Task: estimate the PBEsol result for TaIrCo in #194.
Answer: C33 567.8 GPa, C44 109.6 GPa and ν_VRH 0.307

Q: What does PET-OMAD-S (machine-learned potential) give for CaPtZn3 in #63?
A: The compression modulus is 79 GPa.